Computed values

[r2SCAN] Al₃AgCu₂Y₃ in P6̄: formation energy = -0.5 eV per atom
[MACE-MPA-0 (machine-learned potential)] Ni₂PtCo₃Fe₄ in Amm2: formation energy = 0.0 eV per atom
[PET-OMAD-S+D3(BJ) (machine-learned potential)] PtZrSSe₃ in Pm: formation energy = -0.8 eV per atom
[PET-MAD-S 1.6 (machine-learned potential)] Al₃BAs₂P₂ in Cm: formation energy = -0.4 eV per atom
[TM] Ca2Pd6Sn in P-3m1 (remark: doubtful: it includes the strain energy of another functional's geometry): formation energy = -0.5 eV per atom
[AM05] PtCa₃Sr in Pm3̄m: formation energy = -0.4 eV per atom
[r2SCAN] RbNaPb2SbAs in Cm: formation energy = -0.4 eV per atom
[PBEsol+D3] ordered Cu₂Sn₀.₅Si₀.₅SeTe₂ in Cm: formation energy = -0.1 eV per atom
[PBEsol] Zn₄Ag₄Au₅ in I4/m: formation energy = -0.1 eV per atom
[MS-B86bl] Pt₂MoSe₅Te in Cm (remark: doubtful: it includes the strain energy of another functional's geometry): formation energy = -0.3 eV per atom
[LDA] NbO₂I in Pnma (remark: doubtful: it includes the strain energy of another functional's geometry): formation energy = -2.4 eV per atom
[AM05] Sn₃P₄ in R3̄m (remark: doubtful: it includes the strain energy of another functional's geometry): formation energy = 0.1 eV per atom
[PBEsol] Al₄CuNi₅ in P4/mmm: formation energy = -0.5 eV per atom
[MACE-MPA-0 (machine-learned potential)] Co₂RhHf₃ in Cmmm: formation energy = -0.5 eV per atom
[PBEsol] Ag₈Rh in I4/mmm: formation energy = 0.1 eV per atom
[PBEsol] SnIn₄Te₅ in I4/mmm: formation energy = -0.3 eV per atom